Computed values

Q: What does r²SCAN+rVV10 give for CuTiGe2 (P4/nmm, no. 129)?
A: The magnetic moment per atom is 0.00 μ_B/atom.

Q: What does DFT-r2SCAN give for SrBaPI (R-3m, no. 166)?
A: The r2SCAN-calculated ε_inf is 5.17.

Q: What does DFT-HSE06 give for ordered BeBr0.5Cl1.5 (Pc, no. 7)?
A: The theoretical minimum direct band gap is 7.48 eV, the volumetric mass density is 2.47 g/cm^3 and the decomposition energy (negative if stable) is 39 meV/atom.

Task: estimate the r²SCAN+rVV10 result for IrNa2O4 (Pbam, no. 55).
Answer: ΔEf -1.30 eV/atom

Task: estimate the r²SCAN+rVV10 result for beryllium fluoride (I4/mcm, no. 140).
Answer: volumetric mass density 2.39 g/cm^3, decomposition energy (negative if stable) 190 meV/atom and cohesive energy 5.22 eV/atom
Measurements on BeF2 (amorphous, glass) find a density of 1.982 g/cm³. Measurements on BeF2 (phase not stated) find a cohesive energy of 359.4 kcal/mol (experimental atomization energy per formula unit).

Q: What does DFT-HSE06 give for Be2OF2 (I-4m2, no. 119)?
A: The theoretical minimum direct band gap is 10.04 eV.

Q: What does DFT-r2SCAN give for RhPd2Te2 (Ibam, no. 72) (spin polarization neglected)?
A: The theoretical band gap is 0.00 eV.

Task: estimate the r²SCAN+rVV10 result for cadmium antimonide (Pbca, no. 61).
Answer: ΔEf -0.08 eV/atom
In the lab, it shows a formation enthalpy of -15.1 kJ/mol (298 K).

Q: What does DFT-r2SCAN give for Rh9La2B6 (P6/mmm, no. 191)?
A: The magnetic moment per atom is 0.00 μ_B/atom.

Q: What does r²SCAN+rVV10 give for TlAuTe (P213)?
A: The bulk modulus B is 40 GPa.

Task: estimate the DFT-r2SCAN result for LuOsGe (P-62m).
Answer: V/N 17.2 Å³/atom

Task: estimate the r²SCAN+U result for Co3BO6 (P2_1, no. 4).
Answer: largest site-resolved magnetic moment 2.69 μ_B, saturation magnetization 0.00 T and FM stabilisation energy against the most favourable competing order -15 meV per magnetic atom

Q: What does DFT-PBE give for α-chromia?
A: The G is 100 GPa and the Young's modulus (Y) is 257 GPa.
When it is measured, the shear modulus is 123.2 GPa (α-Al2O3 type (trigonal), single crystal, 293 K, Hill average, ultrasonic pulse) and the Young's modulus is 276 GPa (probably elevated).

Task: estimate the r²SCAN+rVV10 result for cesium zirconate (Cmcm, no. 63).
Answer: volumetric mass density 5.27 g/cm^3, decomposition energy (negative if stable) -82 meV/atom and cohesive energy 5.41 eV/atom
In the lab, it shows a density of 5.2 g/cm³ (orthorhombic, theoretical (X-ray) density).

Q: What does DFT-PBE give for CuNpPO (P4/nmm, no. 129)?
A: The magnetic moment per atom is 0.77 μ_B/atom.

Task: estimate the r²SCAN+U+rVV10 result for Mn2Si2O7 (C2/m, no. 12).
Answer: magnetic moment per atom 0.00 μ_B/atom